First-principles data

Crystal	Space group	Case	Functional	Remark	Axial ⁹³Nb hyperfine coupling b (A∥ = a + 2b) [MHz]
monoclinic HfO2	P21/c	Nb on Hf's site next to interstitial H, charge +1, spin 1/2, about C1 symmetry, nucleus: Nb with 7 O at 2.05 to 2.20 Å and 1 H at 2.33 Å, part of the defect and with the most spin	DFT-HSE06	transition-metal guests' couplings missed their lab check; the orbital term is left out, and may be large	-103
monoclinic zirconia	P21/c, #14	Nb–vacancy defect pair (Nb_Zr–V_O), charge +2, spin 1/2, on the O site with 3 Zr at a mean 2.09 Å, about C1 symmetry, nucleus: Nb with 6 O at 1.93 to 2.24 Å, part of the defect and with the most spin	DD-PBE0 on HSE06 geometries	transition-metal guests' couplings missed their lab check; the orbital term is left out, and may be large	-87.4